Formula & System & Method & Remark & Calculated band-gap energy (counting any defect levels) [eV] \\
\hline
wurtzite ZnS with Ca on 8.33% of the cation sites & stress-free, one quasi-random Zn44Ca4S48 cell & DFT-r2SCAN & the same calculation in HSE06 missed its lab check & 2.8 \\